Within DFT-r2SCAN, rhombohedral Ba₂AuScO₆ (barium gold scandium oxide) (R3̄m) is found to have a mean Bader basin volume V_Bader of Ba of 22.8 Å³, a mean Bader basin volume V_Bader of Au of 11.5 Å³, a mean Bader basin volume V_Bader of Sc of 8.1 Å³ and a mean Bader basin volume V_Bader of O of 13.2 Å³.
tetragonal Y-Sc-Zn compound YSc₃Zn₄ (P4/mmm) was studied in DFT-r2SCAN, where its mean Bader basin volume V_Bader of Y equals 16.6 Å³, its mean Bader basin volume V_Bader of Sc equals 12.6 Å³ and its mean Bader basin volume V_Bader of Zn equals 25.4 Å³.
Within DFT-r2SCAN, CaBiO3 (C2/c) is found to have a mean Bader basin volume V_Bader of Ca of 12.4 Å³, a mean Bader basin volume V_Bader of Bi of 15.4 Å³ and a mean Bader basin volume V_Bader of O of 15.0 Å³.
Within r2SCAN+U, triclinic CuSO₄ (copper(II) sulfate) (P1̄) is found to have a mean Bader basin volume V_Bader of Cu of 12.0 Å³, a mean Bader basin volume V_Bader of S of 3.4 Å³ and a mean Bader basin volume V_Bader of O of 14.6 Å³.
Within r2SCAN+U, rhombohedral Ni₃O₈ (R3̄) is found to have a mean Bader basin volume V_Bader of Ni of 8.2 Å³ and a mean Bader basin volume V_Bader of O of 9.9 Å³.
Within DFT-r2SCAN, Ba2PdCu2 (C2/m) is found to have a mean Bader basin volume V_Bader of Ba of 29.8 Å³, a mean Bader basin volume V_Bader of Pd of 28.6 Å³ and a mean Bader basin volume V_Bader of Cu of 25.3 Å³.
monoclinic CaNaPS₄ (P2₁/m) was studied in DFT-r2SCAN, where its mean Bader basin volume V_Bader of Na equals 10.6 Å³, its mean Bader basin volume V_Bader of Ca equals 13.7 Å³, its mean Bader basin volume V_Bader of P equals 9.7 Å³ and its mean Bader basin volume V_Bader of S equals 32.0 Å³.
Within DFT-r2SCAN, monoclinic Ca-Ir-Zn-Sn compound Ca₂Ir₂ZnSn₃ (Cm) is found to have a mean Bader basin volume V_Bader of Ca of 13.9 Å³, a mean Bader basin volume V_Bader of Ir of 26.6 Å³, a mean Bader basin volume V_Bader of Zn of 17.7 Å³ and a mean Bader basin volume V_Bader of Sn of 24.5 Å³.
Within DFT-r2SCAN, ScBe3As3 (R-3) is found to have a mean Bader basin volume V_Bader of Sc of 10.9 Å³, a mean Bader basin volume V_Bader of Be of 2.6 Å³ and a mean Bader basin volume V_Bader of As of 32.4 Å³.
Within DFT-r2SCAN, triclinic AuRuP₂O₈ (P1̄) is found to have a mean Bader basin volume V_Bader of Au of 22.0 Å³, a mean Bader basin volume V_Bader of Ru of 10.4 Å³, a mean Bader basin volume V_Bader of P of 2.9 Å³ and a mean Bader basin volume V_Bader of O of 14.1 Å³.
Within DFT-r2SCAN, tetragonal YMnFeB₂ (yttrium manganese iron boride) (I4̄m2) is found to have a mean Bader basin volume V_Bader of Y of 13.8 Å³, a mean Bader basin volume V_Bader of Mn of 10.8 Å³, a mean Bader basin volume V_Bader of Fe of 11.4 Å³ and a mean Bader basin volume V_Bader of B of 12.8 Å³.
hexagonal Th-Sn compound Th₅Sn₃ (P6₃/mcm) was studied in DFT-r2SCAN, where its mean Bader basin volume V_Bader of Th equals 29.8 Å³ and its mean Bader basin volume V_Bader of Sn equals 33.8 Å³.